With GFN1-xTB (tight binding), we obtain for Al₄P₂AsSb (space group Pmm2) a volume of 22.2 Å³/atom.